isolated Ir(ads) on biaxially strained Rh(111) (ε = −3%, compressive) | GGA-PBEsol (remark: not checked against measurements; functionals disagree on its spin) | lowest hopping diffusion barrier 0.224 eV